Simulation summary

a lone H2O molecule on free-standing monolayer h-BN with a 13-atom three-ring hole centred on one B, each of its 9 rim atoms carrying one H (at the transition state for passing through) was studied in r2SCAN+rVV10 (remark: within the noise), where its harmonic wavenumber of the guest with the sheet held still (6th highest mode) equals 91 cm-1, its harmonic wavenumber of the guest with the sheet held still (7th highest mode) equals 47 cm-1 and its harmonic wavenumber of the guest with the sheet held still (8th highest mode, negative if imaginary) equals -34 cm-1.

one Cl atom on free-standing monolayer 1H-WS2 lacking two S atoms, one from each face and as near each other as possible (at the transition state for passing through) was studied in r2SCAN+rVV10 (remark: bonds of the sheet break open; within the noise), where its harmonic wavenumber of the guest with the sheet held still (3rd highest mode) equals 24 cm-1.

one S atom on free-standing graphene with a four-atom hole (one C and its three neighbours) (where it lands) was studied in r2SCAN+rVV10, where its harmonic wavenumber of the guest with the sheet held still (highest mode) equals 590 cm-1, its harmonic wavenumber of the guest with the sheet held still (2nd highest mode) equals 505 cm-1 and its harmonic wavenumber of the guest with the sheet held still (3rd highest mode) equals 146 cm-1.

Within r2SCAN+rVV10, one F atom on free-standing monolayer 1H-WS2 lacking two S atoms, one from each face and as near each other as possible (at the transition state for passing through) (remark: bonds of the sheet break open) is found to have a harmonic wavenumber of the guest with the sheet held still (highest mode) of 477 cm-1, a harmonic wavenumber of the guest with the sheet held still (2nd highest mode) of 461 cm-1 and a harmonic wavenumber of the guest with the sheet held still (3rd highest mode, negative if imaginary) of -256 cm-1.

Within r2SCAN+rVV10, one Br atom on free-standing pristine graphene (where it lands) (remark: within the noise) is found to have a harmonic wavenumber of the guest with the sheet held still (highest mode) of 67 cm-1, a harmonic wavenumber of the guest with the sheet held still (2nd highest mode) of 24 cm-1 and a harmonic wavenumber of the guest with the sheet held still (3rd highest mode) of 19 cm-1.